Calculated properties

At the DFT (r2SCAN) level, SrCu2SiS4(100) [I-42m] (terminated by 2 S over SrCu2Si) shows an E_surf of 0.44 J/m^2. According to DFT (r2SCAN), Li3PrSb2(0001) [P-3m1] (terminated by a half-occupied layer of Li over Li and Sb) has an E_surf of 0.49 J/m^2.